{"compound": "tetragonal MnCo5Zn2 (100)", "space_group": "I4/mmm, #139", "system": "thickness t = 10.0 Å", "method": "PBEsol", "avg. NN distance rNN [Å]": 2.369, "distance between the top and bottom atomic planes of the slab [Å]": 8.344, "minimum distance between any two atoms [Å]": 2.295}
{"compound": "WPd4", "system": "(001) film, ≈8 Å thick, Pd → Pt substitution at the outermost Pd sites", "method": "PBEsol", "avg. NN distance rNN [Å]": 2.602, "geometric thickness (center to center of the outermost atoms) [Å]": 5.772, "nearest-neighbor distance between a substituted site and the rest of the film [Å]": 2.620}
{"compound": "tetragonal TaZn8 (110)", "space_group": "I4/mmm, #139", "system": "thickness t = 11.6 Å", "method": "r²SCAN", "avg. NN distance rNN [Å]": 2.654, "distance between the top and bottom atomic planes of the slab [Å]": 9.833, "minimum distance between any two atoms [Å]": 2.613}
{"compound": "tetragonal Nb5S2 (110)", "space_group": "I4/mmm, #139", "system": "thickness t = 4.7 Å", "method": "r²SCAN", "avg. NN distance rNN [Å]": 2.535, "distance between the top and bottom atomic planes of the slab [Å]": 2.976, "minimum distance between any two atoms [Å]": 2.503}
{"compound": "MgY2Au", "system": "(110) film, ≈8 Å thick, Au → Pd substitution at the outermost Au sites", "method": "PBEsol", "avg. NN distance rNN [Å]": 2.995, "geometric thickness (center to center of the outermost atoms) [Å]": 5.175, "nearest-neighbor distance between a substituted site and the rest of the film [Å]": 2.833}
{"compound": "Mg3HfPd4", "space_group": "P4/mmm", "system": "(110) surface, 9.2 Å film", "method": "r²SCAN", "avg. NN distance rNN [Å]": 2.684, "distance between the top and bottom atomic planes of the slab [Å]": 7.058, "minimum distance between any two atoms [Å]": 2.613}
{"compound": "TiRuIrAl", "system": "(110) film, ≈11 Å thick, Al → Tl substitution at the outermost Al sites", "method": "PBEsol", "avg. NN distance rNN [Å]": 2.560, "geometric thickness (center to center of the outermost atoms) [Å]": 10.05, "nearest-neighbor distance between a substituted site and the rest of the film [Å]": 2.746}
{"compound": "monoclinic BaTiO3 (110)", "space_group": "C2/c, #15", "system": "thickness t = 15.1 Å", "method": "HSE06", "avg. NN distance rNN [Å]": 1.944, "distance between the top and bottom atomic planes of the slab [Å]": 14.76, "minimum distance between any two atoms [Å]": 1.711}
{"compound": "α-Sr2VO4 (001)", "system": "thickness t = 6.3 Å", "method": "r²SCAN", "avg. NN distance rNN [Å]": 2.136, "distance between the top and bottom atomic planes of the slab [Å]": 3.958, "minimum distance between any two atoms [Å]": 1.901}
{"compound": "PbHfO3", "space_group": "C2/m", "system": "(110) surface, 11.2 Å film", "method": "HSE06", "avg. NN distance rNN [Å]": 2.078, "distance between the top and bottom atomic planes of the slab [Å]": 10.23, "minimum distance between any two atoms [Å]": 1.953}
{"compound": "trigonal ordered ZrSe0.5Te1.5", "space_group": "P-3m1, #164", "system": "sheet, 3-layer-thick film", "method": "r2SCAN+D3(BJ)", "avg. NN distance rNN [Å]": 2.815, "geometric thickness (center to center of the outermost atoms) [Å]": 17.01, "average spacing between neighboring layers [Å]": 6.692}
{"compound": "orthorhombic PtPd5GeSi2 (010)", "space_group": "Amm2, #38", "system": "thickness t = 22.3 Å", "method": "r²SCAN", "avg. NN distance rNN [Å]": 2.425, "distance between the top and bottom atomic planes of the slab [Å]": 20.61, "minimum distance between any two atoms [Å]": 2.320}
{"compound": "trigonal Mn2Rh3Sb (10-10)", "space_group": "P-3m1, #164", "system": "thickness t = 15.0 Å", "method": "PBEsol", "avg. NN distance rNN [Å]": 2.552, "distance between the top and bottom atomic planes of the slab [Å]": 13.63, "minimum distance between any two atoms [Å]": 2.405}
{"compound": "Fr2NbBr6", "space_group": "Fm-3m", "system": "(110) surface, 15.2 Å film", "method": "r²SCAN", "avg. NN distance rNN [Å]": 2.857, "distance between the top and bottom atomic planes of the slab [Å]": 15.22, "minimum distance between any two atoms [Å]": 2.548}
{"compound": "tetragonal ordered Mg0.8Zn0.2Se (100)", "space_group": "I-4m2, #119", "system": "thickness t = 8.3 Å", "method": "HSE06", "avg. NN distance rNN [Å]": 2.489, "distance between the top and bottom atomic planes of the slab [Å]": 6.656, "minimum distance between any two atoms [Å]": 2.420}
{"compound": "polar orthorhombic ZrO2 (110)", "system": "thickness t = 10.9 Å", "method": "HSE06", "avg. NN distance rNN [Å]": 2.043, "distance between the top and bottom atomic planes of the slab [Å]": 9.431, "minimum distance between any two atoms [Å]": 1.949}
{"compound": "tetragonal ordered Ta0.125Nb0.875 (100)", "space_group": "I4/mmm, #139", "system": "thickness t = 6.9 Å", "method": "r²SCAN", "avg. NN distance rNN [Å]": 2.798, "distance between the top and bottom atomic planes of the slab [Å]": 4.571, "minimum distance between any two atoms [Å]": 2.773}
{"compound": "ZrMoO4", "space_group": "Cmmm", "system": "(100) surface, 13.4 Å film", "method": "r²SCAN", "avg. NN distance rNN [Å]": 1.982, "distance between the top and bottom atomic planes of the slab [Å]": 12.87, "minimum distance between any two atoms [Å]": 1.882}
{"compound": "tetragonal Cr3Pd2 (110)", "space_group": "I4/mmm, #139", "system": "thickness t = 3.9 Å", "method": "r²SCAN", "avg. NN distance rNN [Å]": 2.300, "distance between the top and bottom atomic planes of the slab [Å]": 2.010, "minimum distance between any two atoms [Å]": 2.183}
{"compound": "rhombohedral Zr4CuC2N (11-20)", "space_group": "R-3m, #166", "system": "thickness t = 4.9 Å", "method": "r²SCAN", "avg. NN distance rNN [Å]": 2.236, "distance between the top and bottom atomic planes of the slab [Å]": 3.430, "minimum distance between any two atoms [Å]": 2.102}
{"compound": "trigonal Ru3CuAl2 (11-20)", "space_group": "P-3m1, #164", "system": "thickness t = 4.2 Å", "method": "r²SCAN", "avg. NN distance rNN [Å]": 2.527, "distance between the top and bottom atomic planes of the slab [Å]": 2.417, "minimum distance between any two atoms [Å]": 2.506}
{"compound": "trigonal Y2ZnGa3 (11-20)", "space_group": "P3m1, #156", "system": "thickness t = 4.3 Å", "method": "r²SCAN", "avg. NN distance rNN [Å]": 2.678, "distance between the top and bottom atomic planes of the slab [Å]": 3.134, "minimum distance between any two atoms [Å]": 2.535}
{"compound": "monoclinic GeSSe", "space_group": "P21/c, #14", "system": "sheet, 1L", "method": "HSE06+D3", "avg. NN distance rNN [Å]": 2.264, "geometric thickness (center to center of the outermost atoms) [Å]": 3.262, "cell parameter a [Å]": 6.078, "lattice parameter b [Å]": 8.426}
{"compound": "triclinic BaI4 (100)", "space_group": "P-1, #2", "system": "thickness t = 23.0 Å", "method": "r²SCAN", "avg. NN distance rNN [Å]": 3.139, "distance between the top and bottom atomic planes of the slab [Å]": 22.34, "minimum distance between any two atoms [Å]": 2.902}